DFT results

With PBEsol, we obtain for CuTiW [P4/nmm] (remark: without LO-TO splitting) a highest zone-center phonon of 286 cm-1. Calculations on a neutral In vacancy in InPt5 [C2/m] (36-atom cell, In-rich) with MACE-MPA-0 (machine-learned potential) yield a formation energy of 2.50 eV. With EAM (force field), we obtain for Co5Cu10Ni [Amm2] a shear modulus (Hill average) of 60.72 GPa, a Young's modulus (Hill average) of 157.4 GPa, a highest zone-centre vibration of the computed cell of 295.9 cm⁻¹, an energy of mixing from Ni3Cu5 and Co3Cu5 in the Fmmm structure of 0.165 meV/atom, a Poisson's ratio (Hill average) of 0.296 and a longitudinal speed of sound in a polycrystal of 4.852 km/s. With PBEsol, we obtain for Hf4MoPd3 [P4/mmm] a density of states within about 0.4 eV of the Fermi level of 0.849 states/eV per atom. Calculations on FeW3 [Fm-3m] with PET-OMat-S (machine-learned potential) yield a bulk modulus of 241 GPa. With PBEsol, we obtain for the (010) facet of AgAuCuSn [P2_1/m] (9.0 Å film) a work function of 4.58 eV. With LDA, we obtain for the (010) facet of MgSSe3Zn3 [Cm] (4.0 Å film) a theoretical smallest direct gap of 2.985 eV. Calculations on neutral Cu in an interstitial position in BiLiO6Sc2 [R3] (40-atom cell) with EV93 yield a net spin moment of the cell of 1 μB and a largest spin moment on one atom of 0.583 μB. With LDA, we obtain for the (11-20) facet of AsInTeZn [R3m] (8.6 Å film) (remark: doubtful: it includes the strain energy of another functional's geometry) a surface energy of 0.57 J/m2. Calculations on a neutral O interstitial in Ba4Sn2Bi5 [P-1] (33-atom cell, from the pure elements) with SOGGA11 (remark: doubtful: it includes the strain energy of another functional's geometry) yield a formation energy of -1.99 eV. With rev-vdW-DF2, we obtain for a Li-for-Ge substitution (next to 3 Se and 3 Te) in Ge2SeSn2Te3 [R3m] (1 in 8) a substitution energy of -1.18 eV. With r2SCAN+rVV10, we obtain for a K-for-Rb substitution in MnRb2Se2 [Ibam] (1 in 12) (remark: not the ground state) a theoretical widest gap near the Fermi level of 1.806 eV and a theoretical gap between filled and empty levels of 1.806 eV. Calculations on the (100) surface of TaPd3 [Pmmn] (11.3 Å film) with HISS yield a density of states within about 0.2 eV of the Fermi level of 0.393 states/eV per atom. With TM, we obtain for neutral H in an interstitial position in F6NbZn [P312] (24-atom cell, from the pure elements) (remark: doubtful: it includes the strain energy of another functional's geometry) a formation energy of 0.32 eV. Calculations on Hg2MgS3Se2Zn2 [C2] with HSE06 yield a formation energy of -0.74 eV/atom. Calculations on CoRh [P4/mmm] with PBEsol (remark: without LO-TO splitting) yield a highest zone-center phonon of 240 cm-1. Calculations on an Al-for-Co substitution in CoPb3Zr5 [P6_3/mcm] (1 in 4) with HISS yield a density of states within about 0.4 eV of the Fermi level of 0.613 states/eV per atom. Calculations on Pb7RuSn [P-6] with MACE-MPA-0 (machine-learned potential) yield a volume of 28.6 Å³/atom. Calculations on the (110) facet of PtRh [I4_1/amd] (5.4 Å film) with PET-OMat-S (machine-learned potential) yield a surface energy of 2.26 J/m2. With PET-OMAD-S (machine-learned potential), we obtain for HfTe4 [P4/mcc] a bulk modulus of 33 GPa. Calculations on neutral C in an interstitial position in Co2IrTi3 [P4/mmm] (24-atom cell) with HSE06 yield a density of states within about 0.4 eV of the Fermi level of 0.329 states/eV per atom, a spin polarisation near the Fermi level of 45.62 % and a largest spin moment on one atom of 1.717 μB. Calculations on a neutral Si vacancy in Ge15Si [Cm] (64-atom cell, Ge-rich) with SOGGA11 (remark: doubtful: it includes the strain energy of another functional's geometry) yield a formation energy of 1.86 eV. With SevenNet-l3i5 (machine-learned potential), we obtain for Ta substituting for Hf in ScHfZr2 [P4/mmm] (1 in 8) a substitution energy of 0.53 eV. Calculations on Au3Lu [Pmmn] with PBEsol yield a formation energy of -0.71 eV/atom.